Compound	Space group	Method	Average distance from the La site to its 4 nearest neighbors [Å]
Al<sub>2</sub>LaO<sub>6</sub>Y	#14	r²SCAN	2.378